Calculated properties

Formula & Case & Functional & Remark & ¹⁷O C_Q [MHz] \\
\hline
amorphous InGaZnO4 (cooled at 3 K/ps) & O atom (bonded to 1 In and 3 Zn; 3.76 Å from the defect) at an O vacancy (charge 0; the missing O was bonded to 1 In, 1 Ga and 2 Zn; nearest metals In at 1.5 Å, Ga at 1.8 Å, Zn at 2.2 Å, Zn at 2.7 Å and Ga at 3.5 Å) & LAK on r²SCAN geometries & such values missed their lab check; a learned potential made the glass; includes a lasting rearrangement of the glass; the sign means little, as η is near 1 & 1.91 \\